Calculated properties

compound  space group  case  method  remark  surface energy [J/m2]
Ti₃P(021) surface  #62  -  PBEsol  -  2.39
Pd₄InSn(001) surface  #26  -  r2SCAN  -  1.23
HfNi₄Be₂Si₂(102) surface  #123  no spin  r2SCAN  -  2.12
ErOs  Pm-3m  (211) surface  PBEsol  perhaps lowered by a distortion  1.65
TmNi₂RuBe₂(130) surface  #65  no spin  r2SCAN  -  2.32
ErZrIr₆(113) surface  #123  -  r2SCAN  -  2.39
CsK₂YNb₂O₈(0001) surface  #156  -  r2SCAN  may be polar  0.58
ThNi₄Al(131) surface  #65  no spin  r2SCAN  -  1.88
NbW₉(103) surface  #10  -  r2SCAN  -  3.43
Sc6Al2O  Fm-3m  (311) surface  r2SCAN+rVV10  -  1.69
Ti3WO  Pm-3m  (110) surface  r2SCAN  -  2.07
MgPdP(210) surface  #216  -  r2SCAN  perhaps lowered by a distortion  0.79